DFT results

Task: estimate the B2GP-PLYP-D3(BJ)//ωB97X-D3(BJ) result for the gas-phase dissociative electron attachment e⁻ + GaCpCl2 → GaCl2 + Cp⁻ (remark: not checked against measurements).
Answer: reaction threshold energy from thermochemistry at 0 K 0.91 eV

Task: estimate the PBE0-D3(BJ)//ωB97X-D3(BJ) result for the gas-phase dissociative electron attachment e⁻ + MoCl4(NMe2) → MoCl3(NMe2) + Cl⁻ (remark: not checked against measurements).
Answer: reaction threshold energy from thermochemistry at 0 K -1.19 eV

Q: What does r²SCAN-D4//ωB97X-D3(BJ) give for the gas-phase dissociative ionization e⁻ + GaH2(NHMe) → GaH2 + NHMe⁺ (rearranged) + 2 e⁻ (remark: not checked against measurements)?
A: The reaction threshold energy from thermochemistry at 0 K is 9.67 eV.

Task: estimate the B2GP-PLYP-D3(BJ)//ωB97X-D3(BJ) result for the LaBr2⁻ + Br dissociation channel of electron attachment to an isolated LaBr3 molecule (remark: not checked against measurements).
Answer: reaction threshold energy from thermochemistry at 0 K 3.26 eV

Task: estimate the B2GP-PLYP-D3(BJ)//ωB97X-D3(BJ) result for the gas-phase dissociative ionization e⁻ + SiCl2(SMe) → SiCl2⁺ + SMe + 2 e⁻ (remark: not checked against measurements).
Answer: reaction threshold energy from thermochemistry at 0 K 11.45 eV

Q: What does ωB97M-V//ωB97X-D3(BJ) give for the gas-phase dissociative electron attachment e⁻ + SnCp(OH) → Sn(OH)⁻ + Cp (remark: not checked against measurements)?
A: The reaction threshold energy from thermochemistry at 0 K is 1.85 eV.

Q: What does PBE0-D3(BJ)//ωB97X-D3(BJ) give for the gas-phase dissociative electron attachment e⁻ + RuCpH → RuH⁻ + Cp (remark: not checked against measurements)?
A: The reaction threshold energy from thermochemistry at 0 K is 3.00 eV.

Task: estimate the B2GP-PLYP-D3(BJ)//ωB97X-D3(BJ) result for the gas-phase dissociative electron attachment e⁻ + CH2NMe2 → NMe2 + CH2⁻ (parent molecule: dimethylaminomethyl radical) (remark: not checked against measurements).
Answer: reaction threshold energy from thermochemistry at 0 K 3.52 eV

Q: What does B2GP-PLYP-D3(BJ)//ωB97X-D3(BJ) give for the gas-phase dissociative ionization e⁻ + MoO2Cl2(OMe2) → MoOCl2(OMe2) + O⁺ + 2 e⁻ (remark: not checked against measurements)?
A: The reaction threshold energy from thermochemistry at 0 K is 19.69 eV.

Q: What does r²SCAN-D4//ωB97X-D3(BJ) give for the SnBrI⁻ + Br dissociation channel of electron attachment to an isolated SnBr2I molecule (remark: not checked against measurements)?
A: The reaction threshold energy from thermochemistry at 0 K is -0.14 eV.

Q: What does PBE0-D3(BJ)//ωB97X-D3(BJ) give for the gas-phase dissociative electron attachment e⁻ + WH2Cl4 → WH2Cl3 + Cl⁻ (remark: not checked against measurements; a structure keeps a stray imaginary mode)?
A: The reaction threshold energy from thermochemistry at 0 K is -0.79 eV.

Task: estimate the CCSD(T)//ωB97X-D3(BJ) result for the H2O⁺ + SiCl2 + 2e⁻ fragmentation channel of gas-phase SiCl2(OH2) under electron impact (remark: not checked against measurements).
Answer: reaction threshold energy from thermochemistry at 0 K 12.94 eV

Task: estimate the PBE0-D3(BJ)//ωB97X-D3(BJ) result for the gas-phase DEA reaction RuO3F + e⁻ → RuO2F + O⁻ (remark: not checked against measurements).
Answer: reaction threshold energy from thermochemistry at 0 K 1.83 eV

Task: estimate the PBE0-D3(BJ)//ωB97X-D3(BJ) result for the gas-phase dissociative ionization e⁻ + HfH(vinyl)3 → HfH(vinyl)2 + C2H3⁺ + 2 e⁻ (remark: not checked against measurements).
Answer: reaction threshold energy from thermochemistry at 0 K 12.38 eV

Q: What does r²SCAN-D4//ωB97X-D3(BJ) give for the gas-phase ion-pair formation e⁻ + TeH(NEtMe) → Te(NEtMe)⁺ + H⁻ + e⁻ (remark: not checked against measurements; a ground state's spin is unsure)?
A: The reaction threshold energy from thermochemistry at 0 K is 9.04 eV.

Task: estimate the B2GP-PLYP-D3(BJ)//ωB97X-D3(BJ) result for the gas-phase dissociative ionization e⁻ + RuCpEt → RuCp + C2H5⁺ + 2 e⁻ (remark: not checked against measurements).
Answer: reaction threshold energy from thermochemistry at 0 K 11.29 eV

Q: What does ωB97M-V//ωB97X-D3(BJ) give for the CF3⁺ + MoF5 + 2e⁻ fragmentation channel of gas-phase Mo(CF3)F5 under electron impact (remark: not checked against measurements)?
A: The reaction threshold energy from thermochemistry at 0 K is 9.74 eV.

Task: estimate the r²SCAN-D4//ωB97X-D3(BJ) result for the CF3⁺ + La(CF3) + 2e⁻ fragmentation channel of gas-phase La(CF3)2 under electron impact (remark: not checked against measurements; the neutral has a lower form).
Answer: reaction threshold energy from thermochemistry at 0 K 12.34 eV

Q: What does PBE0-D3(BJ)//ωB97X-D3(BJ) give for the gas-phase ion-pair formation e⁻ + MoMeF4 → MoF4⁻ + CH3⁺ + e⁻ (remark: not checked against measurements)?
A: The reaction threshold energy from thermochemistry at 0 K is 9.48 eV.

Task: estimate the PBE0-D3(BJ)//ωB97X-D3(BJ) result for the gas-phase dissociative ionization e⁻ + RhCp(C2H4) → Rh(C2H4)⁺ + Cp + 2 e⁻ (remark: not checked against measurements).
Answer: reaction threshold energy from thermochemistry at 0 K 10.23 eV

Q: What does ωB97M-V//ωB97X-D3(BJ) give for the gas-phase ion-pair formation e⁻ + SiFClI → SiFI⁺ + Cl⁻ + e⁻ (remark: not checked against measurements)?
A: The reaction threshold energy from thermochemistry at 0 K is 8.62 eV.

Q: What does B2GP-PLYP-D3(BJ)//ωB97X-D3(BJ) give for the gas-phase dissociative ionization e⁻ + CCl3O → COCl2⁺ + Cl + 2 e⁻ (parent molecule: trichloromethoxy radical) (remark: not checked against measurements)?
A: The reaction threshold energy from thermochemistry at 0 K is 10.69 eV.

Q: What does ωB97M-V//ωB97X-D3(BJ) give for the gas-phase ion-pair formation e⁻ + SiF2(OSiMe3) → SiF2⁻ + OSiMe3⁺ (rearranged) + e⁻ (remark: not checked against measurements)?
A: The reaction threshold energy from thermochemistry at 0 K is 9.23 eV.

Q: What does PBE0-D3(BJ)//ωB97X-D3(BJ) give for the gas-phase ion-pair formation e⁻ + GaMeF2 → GaMeF⁺ + F⁻ + e⁻ (remark: not checked against measurements)?
A: The reaction threshold energy from thermochemistry at 0 K is 9.40 eV.

Task: estimate the CCSD(T)//ωB97X-D3(BJ) result for dissociative ionization of gaseous W(PH3) to W + PH3⁺ + 2 e⁻ by electron impact (remark: not checked against measurements; includes a large, rough spin-orbit shift; a ground state's spin is unsure; the neutral has a lower form).
Answer: reaction threshold energy from thermochemistry at 0 K 10.68 eV

Q: What does CCSD(T)//ωB97X-D3(BJ) give for the NiBr⁻ + O dissociation channel of electron attachment to an isolated NiOBr molecule (remark: not checked against measurements; a ground state's spin is unsure)?
A: The reaction threshold energy from thermochemistry at 0 K is 2.11 eV.

Task: estimate the PBE0-D3(BJ)//ωB97X-D3(BJ) result for the gas-phase dissociative ionization e⁻ + ScCl2(OMe) → ScCl2⁺ + OCH3 + 2 e⁻ (remark: not checked against measurements).
Answer: reaction threshold energy from thermochemistry at 0 K 11.99 eV

Q: What does ωB97M-V//ωB97X-D3(BJ) give for the gas-phase dissociative ionization e⁻ + InMe(OH2) → InMe + H2O⁺ + 2 e⁻ (remark: not checked against measurements)?
A: The reaction threshold energy from thermochemistry at 0 K is 12.71 eV.

Q: What does r²SCAN-D4//ωB97X-D3(BJ) give for the gas-phase dissociative electron attachment e⁻ + SiMeEt → SiMe⁻ + C2H5 (remark: not checked against measurements)?
A: The reaction threshold energy from thermochemistry at 0 K is 1.71 eV.

Q: What does ωB97M-V//ωB97X-D3(BJ) give for the gas-phase electron-impact dissociative ionization e + ZnF(NH2) → ZnF⁺ + NH2 + 2e (remark: not checked against measurements)?
A: The reaction threshold energy from thermochemistry at 0 K is 12.91 eV.

Task: estimate the PBE0-D3(BJ)//ωB97X-D3(BJ) result for dissociative electron ionisation of an isolated BClBr2 molecule into BClBr⁺, atomic bromine and 2 outgoing electrons (remark: not checked against measurements).
Answer: reaction threshold energy from thermochemistry at 0 K 11.53 eV

Task: estimate the PBE0-D3(BJ)//ωB97X-D3(BJ) result for the gas-phase ion-pair formation e⁻ + AlH2Ph → AlH2⁺ + Ph⁻ + e⁻ (remark: not checked against measurements).
Answer: reaction threshold energy from thermochemistry at 0 K 10.10 eV